Calculated properties

- NbP (I41md), free-standing 0.66 nm thick (112) film, 6 atomic layers, unlike faces with the top one Nb-terminated, with 3.4 H atoms/nm² adsorbed in an ordered layer on the top face: PBEsol on rescaled r²SCAN geometries (remark: not checked against measurements) surface binding energy per adsorbed H atom with respect to ½ H2 (negative if favourable, not ZPE-corrected) -1.05 eV